When the Co-Pt-Pd-Ni compound CoPtPdNi (#65) (+1% uniaxial strain along [001]) is calculated with DFT (PBE), the maximum first-shell bond length around palladium is 2.804 angstrom and the mean strain normal to the load axis is -0.300 %. When the Fe-Pd-Ni compound Fe₃PdNi₂ (#12) (-1% biaxial strain in the (001) plane) is calculated with DFT (PBEsol), the maximum first-shell bond length around palladium is 2.624 angstrom and the out-of-plane strain normal to (001) is 0.961 %. When the Pd-Au-Sn compound PdAuSn₈ (#21) (+3% biaxial strain in the (100) plane) is calculated with r2SCAN meta-GGA, the maximum first-shell bond length around palladium is 2.855 angstrom and the out-of-plane strain normal to (100) is -3.367 %. When palladium phosphide (Pd₃P) (#62) (-1.6% uniaxial strain along [010]) is calculated with r2SCAN meta-GGA, the maximum first-shell bond length around palladium is 2.553 angstrom and the mean strain normal to the load axis is 0.575 %. We ran DFT (PBEsol) on Lu4PdGe8 (Pmm2) (at 10 GPa) and found that its maximum first-shell bond length around palladium is 2.472 angstrom and its change in cell volume is -8.767 %. When palladium nickel telluride (PdNiTe₄) (#10) (-3% biaxial strain in the (001) plane) is calculated with PBE+D3(BJ), the maximum first-shell bond length around palladium is 2.708 angstrom and the out-of-plane strain normal to (001) is 2.700 %. When the Pd-Al compound Pd₅Al₃ (#55) (+3% biaxial strain in the (010) plane) is calculated with DFT (PBEsol), the maximum first-shell bond length around palladium is 2.945 angstrom and the out-of-plane strain normal to (010) is -2.946 %. When cobalt palladium telluride (Co₃PdTe₄) (#10) (-3.6% biaxial strain in the (100) plane) is calculated with DFT (PBE) (remark: doubtful), the maximum first-shell bond length around palladium is 2.820 angstrom and the out-of-plane strain normal to (100) is 4.117 %.